| Formula | Symmetry | Theory | Remark | Incompressibility [GPa] |
|---|---|---|---|---|
| CuBaSi | P2_13 | DFT (PBEsol) | - | 57 |
| Au4Nb | I4/mmm | DFT (PBEsol) | - | 181 |
| Ni5Pt2Fe2 | C2/m | EAM (force field) | - | 170 |
| Ag3Au2Pd2 | C2/m | PET-OMAD-S (machine-learned potential) | - | 148 |
| CuMgCa | Pbcm | MACE-MPA-0 (machine-learned potential) | - | 35 |
| Ta2MnFe | P4/mmm | DFT (PBEsol) | - | 251 |
| Ga2AgSc8 | C2/m | r2SCAN meta-GGA | - | 67 |
| SnCdS2 | P6_3mc | DFT (PBEsol) | - | 41 |
| InMnLa3S7 | P6_3 | HSE06 hybrid DFT | not the ground state | 52 |
| AgCoRuNb | Pmmm | PET-OMat-S (machine-learned potential) | - | 187 |
| InAgAuY | F-43m | PET-OMAD-S (machine-learned potential) | - | 91 |
| Sc6SiS5 | C2/m | PET-OMAD-S (machine-learned potential) | - | 99 |
| In2Cs2As2O | C2/m | DFT (PBEsol) | - | 27 |
| Ru6TaTi5 | Immm | PET-OMat-S (machine-learned potential) | - | 212 |
| Cd6Se4TeS | C222 | r2SCAN meta-GGA | - | 51 |
| NbI3Br | C2/m | rVV10 | - | 20 |
| Al3CoTi2 | P6_3/mmc | MACE-MPA-0 (machine-learned potential) | - | 135 |
| ScLiI4 | C2/m | DFT-LDA | - | 21 |
| Ga3AlNi4Mn4Nb4 | P-43m | PET-OMat-S (machine-learned potential) | - | 184 |
| MgLaPd2Ge2 | P-3m1 | SevenNet-l3i5 (machine-learned potential) | - | 89 |
| Al8GaInN4P6 | Cm | MACE-MPA-0 (machine-learned potential) | - | 95 |
| Pd3Zr3GeSi2 | Imm2 | SevenNet-l3i5 (machine-learned potential) | - | 131 |
| Fe5Mn3Nb8 | Pm-3m | DFT (PBEsol) | - | 226 |
| In2Nb5Ta | I4/mmm | r2SCAN meta-GGA | - | 153 |
| Ga2Se3S2 | Cm | PET-MAD-S 1.6 (machine-learned potential) | - | 23 |
| Ru3Co6Cu5 | P3m1 | r2SCAN meta-GGA | doubtful | 206 |
| AlB2P2As | C2 | DFT (PBEsol) | - | 122 |
| Fe2SrO6 | P-31m | DFT (PBEsol) | not the ground state | 113 |
| CuNi2IrSc4 | R-3m | DFT (PBEsol) | - | 125 |
| CrKCs2Br6 | Fm-3m | DFT (PBEsol) | - | 17 |
| SnAgNaBeSe4 | I-4 | PET-OMAD-S (machine-learned potential) | - | 46 |
| V3Cr3Ge2 | R32 | PET-OMat-S (machine-learned potential) | - | 203 |